First-principles data

Calculations on a substitutional C impurity next to a substitutional Zn impurity in diamond cubic Si (charge -1, spin 1/2, about Cs symmetry, nucleus: Zn with 1 C at 2.12 Å and 3 Si at 2.42 to 2.53 Å, part of the defect, 2.51 Å from the atom with the most spin) with hybrid DFT (HSE06) (remark: the isotropic part lacks core polarization) yield a principal ⁶⁷Zn hyperfine value (smallest in size) of -0.25 MHz, a principal ⁶⁷Zn hyperfine value (middle in size) of -25.3 MHz and a principal ⁶⁷Zn hyperfine value (largest in size) of -28.9 MHz.
With hybrid DFT (HSE06), we obtain for Se replacing O in ZnGaInO₄ in P2/m, monoclinic (Ga and Zn ordered in rows, charge +1, spin 1/2, on the O site with 2 Ga and 2 Zn at a mean 2.03 Å, about Cs symmetry, nucleus: Zn with 4 O at 1.90 to 2.03 Å and 1 Se at 2.51 Å, 2.51 Å from the atom with the most spin) (remark: this charge is never the stable one; the isotropic part lacks core polarization) a principal ⁶⁷Zn hyperfine value (smallest in size) of -13.2 MHz, a principal ⁶⁷Zn hyperfine value (middle in size) of -28.5 MHz and a principal ⁶⁷Zn hyperfine value (largest in size) of -29.9 MHz.
With hybrid DFT (HSE06), we obtain for N replacing O in B4 ZnO (charge +1, spin 1, about C1 symmetry, nucleus: Zn with 3 O at 1.92 Å and 1 N at 2.19 Å, 2.19 Å from the atom with the most spin, mean of 2 alike) (remark: this charge is never the stable one; the isotropic part lacks core polarization) a principal ⁶⁷Zn hyperfine value (smallest in size) of -16.3 MHz, a principal ⁶⁷Zn hyperfine value (middle in size) of -28.9 MHz and a principal ⁶⁷Zn hyperfine value (largest in size) of -29.4 MHz.
Calculations on Zn replacing Al in α-Al₂O₃ in R3̄c, rhombohedral (charge +1, spin 1, about C3 symmetry, nucleus: Zn with 6 O at 1.93 to 2.08 Å, part of the defect, 2.08 Å from the atom with the most spin) with hybrid DFT (HSE06) (remark: the isotropic part lacks core polarization) yield a principal ⁶⁷Zn hyperfine value (smallest in size) of -66.2 MHz, a principal ⁶⁷Zn hyperfine value (middle in size) of -66.2 MHz and a principal ⁶⁷Zn hyperfine value (largest in size) of -67.5 MHz.